Computed values

A surface Ta atom (bonded to 10 Ta, and to C of the adsorbate; level with the adsorbate-free surface's top heavy atom) beside the adsorbed product of the step AlMe2* → AlMe* + Me* (earlier: AlMe3 monomer dissociates at its bond to Me) on bare Ta(110) (coverage 0.81 per nm²) was studied in RPBE ΔSCF on r²SCAN+rVV10 geometries (remark: its lab check passed, but had no case like this; the product may have lower forms), where its Ta 4f7/2 core-level binding energy relative to EF (calibrated against one experimental peak) equals 21.91 eV and its binding energy offset of the tantalum 4f7/2 photoemission peak from the substrate's own peak equals 0.34 eV.